Computed values

Within r²SCAN+rVV10//rev-vdW-DF2, PH2* on Al/Cu-terminated η2-CuAl(001), Miller indices in the b < c < a setting (remark: the same calculation in rev-vdW-DF2 missed its lab check) is found to have a formation energy referenced to gas-phase PH3 and H2 of -1.30 eV.
SiH2CH3 adsorbate on the Si-terminated (011) surface of IrSi (axis setting b < a < c) precovered with 7.6 Si atoms per nm² (1.57 nm² of surface per periodic cell) was studied in RPBE//rev-vdW-DF2 (remark: the same calculation in rev-vdW-DF2 missed its lab check on clean surfaces), where its energy of formation from CH4(g), SiH4(g) and H2(g) equals 0.08 eV and its adsorption energy difference from the bare surface (positive if weaker) equals 0.65 eV.
Within r²SCAN+rVV10//rev-vdW-DF2, BOC(CF3)(CHC(CF3)(O)) adsorbed on the Ir (100) facet (remark: the same calculation in rev-vdW-DF2 missed its lab check) is found to have a formation energy against BH3(g), H2O(g), CH4(g), HF(g) and H2(g) of 5.55 eV.
O at an interstitial site in amorphous In-Ga-Zn oxide (In:Ga:Zn = 2:1:2 at. ratio) (at a site where it rests at charge 0 as a peroxide ion, with O bonded to Ga at 1.93 Å, In at 2.32 Å, In at 2.50 Å, and O bonded to Ga at 1.99 Å, Zn at 2.05 Å, Fermi level at the conduction band minimum, against ½O2) was studied in HSE06 hybrid DFT (remark: a learned potential made the glass; not checked against measurements, and a related check on crystals missed; one site in one model; includes a lasting rearrangement of the glass), where its formation energy in charge state -2 equals -0.53 eV.
Within HISS, fluorine substituting for oxygen in amorphous gallium zinc oxide with Ga:Zn = 1:1 (in place of an O atom that was bonded to Ga at 1.92 and 1.96 Å and Zn at 2.00 and 2.21 Å, Fermi level at the bottom of the conduction band, with 1/2 F2 and 1/2 O2 as references) (remark: a learned potential made the glass; not checked against measurements; one site in one model) is found to have a formation energy in charge state -1 of 0.19 eV.
Within r²SCAN+rVV10//rev-vdW-DF2, CH2 on Si-terminated CoSi2(111) with a preadsorbed CH3 density of 5.4 × 10¹⁴ cm⁻² (1.12 nm² of surface per periodic cell) (remark: the same calculation in rev-vdW-DF2 missed its lab check on clean surfaces; the surface itself rearranges) is found to have a formation energy referenced to gas-phase CH4 and H2 of 1.00 eV and an adsorption energy difference from the bare surface (positive if weaker) of 0.24 eV.
Within rev-vdW-DF2, SiH2CH3 on Si-terminated tetragonal WSi2(112) in the presence of preadsorbed fluorine (16.9 × 10¹⁴ atoms/cm²) (1.24 nm² of surface per periodic cell) (remark: this method missed its lab check on clean surfaces; the surface itself rearranges; the layer rearranges into a lower form than its reference; the layer has a lower arrangement that the search missed; may include a further rebuilding of the surface) is found to have an energy of formation from CH4(g), SiH4(g) and H2(g) of 0.52 eV.
Within HSE06 hybrid DFT, C_i near the nitrided SiO2/4H-SiC(11-20) interface (0.9 Å into the 4H-SiC from interface 2, bonded to 1 C + 2 Si at charge +2, bonded to 4 Si at charge -2, Fermi level at the VBM of 4H-SiC, against graphite) (remark: one site in one model; the defect moves or rebonds away from this site; not converged with the cell's size; not checked against measurements) is found to have a defect formation energy in charge state -1 of 7.38 eV and a defect formation energy in charge state -2 of 9.34 eV.
Within r²SCAN+rVV10//rev-vdW-DF2, Ni(CH3N(CH3)CH2C(CH3)O)(ads) on NiAl(100) with outermost Al layer (remark: the same calculation in rev-vdW-DF2 missed its lab check) is found to have a ΔE_f (vs. Ni(s), CH4(g), H2O(g), NH3(g), H2(g)) of 2.82 eV.
Within r²SCAN+rVV10//rev-vdW-DF2, SiH3SiH2 on F-precovered Rh(111) (9.9 F/nm²) (1.01 nm² of surface per periodic cell) (remark: the same calculation in rev-vdW-DF2 missed its lab check on clean surfaces; the slab's lower magnetic state isn't used) is found to have a formation energy referenced to gas-phase SiH4 and H2 of -2.55 eV.
Within rev-vdW-DF2, Al(C2H5)2 on Al/Cu-terminated θ-CuAl2(101) (remark: this method missed its lab check) is found to have a reaction energy of formation from solid aluminum, gaseous CH4 and gaseous H2 of 1.99 eV.
Al(CH3)2 adsorbed on aluminum-terminated RuAl(100) after deposition of 14.9 at./nm² of aluminum (1.07 nm² of surface per periodic cell) was studied in r²SCAN+rVV10//rev-vdW-DF2 (remark: the same calculation in rev-vdW-DF2 missed its lab check on clean surfaces; the layer is metastable), where its reaction energy of formation from solid aluminum, gaseous CH4 and gaseous H2 equals 0.67 eV and its adsorption energy difference from the bare surface (positive if weaker) equals -0.21 eV.
Within r²SCAN+rVV10//rev-vdW-DF2, SiH3SiH2SiH2 on Si-terminated tetragonal MoSi2(112) in the presence of preadsorbed chlorine (8.1 × 10¹⁴ atoms/cm²) (1.24 nm² of surface per periodic cell) (remark: the same calculation in rev-vdW-DF2 missed its lab check on clean surfaces; the surface itself rearranges; the layer rearranges into a higher form than its reference, and a lower one may exist; the layer has a lower arrangement that the search missed; may include a further rebuilding of the surface) is found to have a formation energy referenced to gas-phase SiH4 and H2 of 0.28 eV and an adsorption energy difference from the bare surface (positive if weaker) of 1.33 eV.
Within HISS, oxygen vacancy near the interface of germanium (001) with Al2O3 (6.0 Å into the amorphous Al2O3 from interface 2, the lower (001) face of Ge against Al2O3, at a site bonded to 3 Al, Fermi level at the VBM of Ge, against O2 molecules) (remark: one site in one model; not converged with the cell's size; not checked against measurements) is found to have a defect formation energy in charge state +1 of 5.20 eV.
NH2/Ru(0001) precovered with cod at a density of 1.3 nm⁻² (1.59 nm² cell, cod: 1,5-cyclooctadiene) was studied in optB88-vdW//rev-vdW-DF2 (remark: the same calculation in rev-vdW-DF2 missed its lab check on clean surfaces), where its formation energy referenced to gas-phase NH3 and H2 equals -0.60 eV.
SiBr2CH3 adsorbed on Sc/Si-terminated ScSi(010) (axes c < a < b) was studied in RPBE//rev-vdW-DF2 (remark: the same calculation in rev-vdW-DF2 missed its lab check; some starts fell apart, so it may be short-lived), where its formation energy ΔE_f with respect to gaseous CH4, SiH4, HBr and H2 equals -2.06 eV.
the adsorbate cyclo[CH(SiI)CHCHCHCH] on a Ti5Si3(0001) slab with Si and Ti both in the terminating layer was studied in RPBE//rev-vdW-DF2 (remark: the same calculation in rev-vdW-DF2 missed its lab check; the program warned about an electronic state; some starts fell apart, so it may be short-lived), where its formation energy ΔE_f with respect to gaseous HI, SiH4, CH4 and H2 equals 5.25 eV.
Si on Hf's site near the interface of monoclinic HfO2(001) on amorphous SiO2 (0.4 Å into the monoclinic HfO2 from interface 2, at a site bonded to 7 O, Fermi level at the VBM of monoclinic HfO2, against Si and hcp Hf) was studied in HSE06 hybrid DFT (remark: one site in one model; includes a wider rearrangement of the stack; not converged with the cell's size; a hybrid's energy for a metal is a doubtful reference; not checked against measurements), where its defect formation energy in charge state -2 equals 13.39 eV.
interstitial O near the interface of nitrided SiO2 on Si(110) (1.9 Å into the Si from interface 1, bonded to 2 Si at charge 0, Fermi level at the VBM of Si, against O2 molecules) was studied in HSE06 hybrid DFT (remark: one site in one model; not checked against measurements), where its defect formation energy in charge state 0 equals -2.72 eV.
SiHI2 on CoSi(100) (Co/Si termination) precovered by 1,4-diisopropyl-1,4-diazabutadiene at 0.6 per nm² (1.56 nm² cell, iPr-dad: 1,4-diisopropyl-1,4-diazabutadiene) was studied in r²SCAN+rVV10//rev-vdW-DF2 (remark: the same calculation in rev-vdW-DF2 missed its lab check on clean surfaces; an adsorbed state may be short-lived; the slab's lower magnetic state isn't used), where its energy of formation from HI(g), SiH4(g) and H2(g) equals -4.09 eV.
Within HISS, N-on-O substitutional defect near the amorphous Al2O3/amorphous In3GaZn2O8 heterointerface (0.1 Å into the amorphous In3GaZn2O8 from interface 1, at a site bonded to 1 Al + 1 Ga + 1 In, Fermi level at the VBM of amorphous In3GaZn2O8, against N2 molecules and O2 molecules) (remark: one site in one model; includes a wider rearrangement of the stack; its depth differs with its charge; not checked against measurements) is found to have a defect formation energy in charge state +2 of -0.07 eV.
a single O2 molecule in an interstitial position in amorphous 1:1 In-Zn oxide (at a site beside a void where it rests at charge 0 as a triplet O2 molecule, with O bonded to In at 2.58 Å, and O bonded to Zn at 2.19 Å, Fermi level at the conduction band minimum, against O2 gas) was studied in HISS (remark: a learned potential made the glass; not checked against measurements, and a related check on crystals missed; without dispersion; one site in one model), where its formation energy in charge state -2 equals -0.07 eV.
atomic Si adsorbed on Si-terminated NiSi2(111) precovered with 15.6 Si per nm² (1.15 nm² of surface per periodic cell) was studied in optB88-vdW//rev-vdW-DF2 (remark: the same calculation in rev-vdW-DF2 missed its lab check on clean surfaces; the surface itself rearranges), where its formation energy referenced to gas-phase SiH4 and H2 equals 0.64 eV and its adsorption energy difference from the bare surface (positive if weaker) equals 0.72 eV.
H_i in a-In-Al-O (In:Al = 2:1) (average over sites, Fermi energy at the conduction band bottom, with respect to ½H2) was studied in r2SCAN meta-GGA (remark: a learned potential made the glass; not checked against measurements; some of its traps are shallow in r2SCAN, and may ionise in a larger cell), where its formation energy in charge state -1 equals 0.65 eV.
Within optB88-vdW//rev-vdW-DF2, the SiC(CH3)(NCH3)2 adsorbate on a Ni/Si-terminated NiSi(010) slab (bulk axes b < a < c) (remark: the same calculation in rev-vdW-DF2 missed its lab check; the surface itself rearranges; a pose that displaces a surface atom is lower) is found to have a formation energy ΔE_f with respect to gaseous CH4, NH3, SiH4 and H2 of 2.81 eV.
Within r2SCAN meta-GGA, Al-on-Zn substitutional defect near the amorphous Al2O3/amorphous InGaZn4O7 heterointerface (3.8 Å into the amorphous InGaZn4O7 from interface 2, at a site bonded to 5 O, Fermi level at the VBM of amorphous InGaZn4O7, against fcc Al and hcp Zn) (remark: one site in one model; not checked against measurements) is found to have a defect formation energy in charge state +1 of -5.40 eV.
HCOO on N(CH3)2/Mo(321) at a precoverage of 3.6 N(CH3)2/nm² (1.11 nm² of surface per periodic cell) was studied in RPBE//rev-vdW-DF2 (remark: the same calculation in rev-vdW-DF2 missed its lab check on clean surfaces), where its energy of formation from H2O(g), CH4(g) and H2(g) equals 1.31 eV and its adsorption energy difference from the bare surface (positive if weaker) equals 1.03 eV.
an N vacancy near the interface of Si3N4 on the polar faces of Al0.25Ga0.75N (1.4 Å into the Al0.25Ga0.75N from interface 1, the metal face, (0001), of Al0.25Ga0.75N against Si3N4, at a site bonded to 4 Ga, Fermi level at the VBM of Al0.25Ga0.75N, against N2 molecules) was studied in HSE06 hybrid DFT (remark: one site in one model; not checked against measurements), where its defect formation energy in charge state +3 equals -0.69 eV, its defect formation energy in charge state +2 equals 0.05 eV, its defect formation energy in charge state +1 equals 0.61 eV, its defect formation energy in charge state 0 equals 3.87 eV and its defect formation energy in charge state -1 equals 7.35 eV.
interstitial O atom in the vicinity of the a-HfO2/a-In2O3 interface (site 6.8 Å deep on the a-In2O3 side of interface 1, coordination 1 In + 2 O for q = +2, 4 In for q = -2, E_F at the a-In2O3 VBM, chemical potential from molecular O2) was studied in HSE06 hybrid DFT (remark: one site in one model; its depth differs with its charge; not checked against measurements), where its defect formation energy in charge state +2 equals -2.14 eV.